PET-OMat-S (machine-learned potential) gives the Hf_Ca defect in orthorhombic Ca2Ge3Pd4Si in C222 (1 in 6) a substitutional energy of 1.24 eV.
r²SCAN+D3(BJ) predicts that VMo11 in Immm has a near-Fermi-level density of states (DOS, window half-width ≈ 0.4 eV) of 0.551 states/eV per atom.
r2SCAN meta-GGA predicts that the (110) surface of Sc8C2O in C2/m (5.6 Å film) has a near-Fermi-level density of states (DOS, window half-width ≈ 0.2 eV) of 1.098 states/eV per atom.
r²SCAN+rVV10 predicts that the Va_Pt (q = 0) defect (site 3 of 5) in tetragonal In3Pt12Ti in P4/mmm (32-atom cell, from the pure elements) (remark: doubtful: it includes the strain energy of another functional's geometry) has a defect formation energy of 1.48 eV.
HSE03 predicts that cubic Cu4MnPd in F-43m has a near-Fermi-level density of states (DOS, window half-width ≈ 0.4 eV) of 0.302 states/eV per atom, a spin polarization around the Fermi energy of -8.01 % and a max. atomic spin moment m_s of 4.538 μ_B.
rev-vdW-DF2 gives the Ge_Si (q = 0) defect (next to 3 Ge, 2 Si, 2 V and 3 W) in orthorhombic GeSi3VW in Amm2 (36-atom cell, from the pure elements) (remark: doubtful: it includes the strain energy of another functional's geometry) a defect formation energy of 0.75 eV.
HSE06 hybrid DFT predicts that a slab cut parallel to the (110) plane of CuScSe2 (about 11 Å thick (on the ordered crystal's own axes)) has a calculated E_g^dir of 2.074 eV.
HSE12 predicts that a (11-20) slab of hexagonal PdPt in P-6m2 (12.2 Å film) has an E_vac − E_F of 5.01 eV.
r2SCAN meta-GGA gives a (010) slab of monoclinic AgGaS3Zn in Cm (7.6 Å film) an electron affinity χ of 3.77 eV.
DFT-LDA predicts that triclinic Ag2AlS4Sb in P1 has a calculated width of the largest electronic gap close to E_F of 1.100 eV and a calculated E_LUMO − E_HOMO of 1.100 eV.
HISS gives orthorhombic GaO2Tl in Ima2 a calculated E_g^dir of 3.835 eV.
r2SCAN meta-GGA gives orthorhombic CoPd3Si4Zr2 in C222 a net spin moment of 0.14 μB/atom.